Calculated properties

- amorphous zirconium strontium oxide (Sr/(Zr+Sr) = 0.05): r²SCAN+rVV10 (remark: a learned potential made the glass) 300 K min. thermal conductivity (Cahill-Pohl) 1.1 W/(m·K), high-T Cahill-Watson-Pohl minimum thermal conductivity 1.3 W/(m·K), longitudinal wave velocity 6.01 km s⁻¹, transverse elastic wave velocity 3.13 km s⁻¹
- amorphous LaSiHfBaOx (La:Si:Hf:Ba = 66:15:13:6): DFT-r2SCAN (remark: a learned potential made the glass) static relative permittivity εr 22.685